Simulation summary

Crystal & System & Method & Remark & log₁₀ of the uptake-rate ratio of Mo(110) to hydroxylated Si3N4 at 400 °C & log₁₀ of the uptake-rate ratio of Mo(110) to hydroxylated Si3N4 at 550 °C \\
\hline
bare Mo(110) vs. β-Si3N4(0001) (6.0 nm⁻² OH, 6.0 nm⁻² NH) & initial uptake of MoCl5 after the inhibitor acetylacetone (enol) (100 Pa; a layer with a one-molecule gap in each cell wherever it stays), 10 Pa precursor partial pressure & transition-state theory on optB88-vdW//r²SCAN+rVV10 (no better than guessing on published processes) & r2SCAN+rVV10 missed its lab check on sticking probabilities; first steps on ideal surfaces, not a film's selectivity; the slab has a lower form; this approach missed its lab check on selectivity; uptake on Mo(110) may be too high; uptake on hydroxylated Si3N4 may be too high & 4.2 & 4.2 \\